DFT results

Crystal	Case	Functional	Remark	¹⁷O quadrupolar coupling constant C_Q [MHz]	Quadrupolar asymmetry parameter ηQ
amorphous Ga-Zn oxide (Ga:Zn = 5:1)	O atom (bonded to 3 Ga and 1 Zn; 2.75 Å from the defect) at an O vacancy (charge +2; the missing O was bonded to 2 Ga and 2 Zn; nearest metals Ga at 2.2 Å, Ga at 2.4 Å, Zn at 2.5 Å, Zn at 2.7 Å and Ga at 3.0 Å)	r2SCAN meta-GGA	such values missed their lab check; a learned potential made the glass; includes a lasting rearrangement of the glass; the sign means little, as η is near 1	1.27	0.97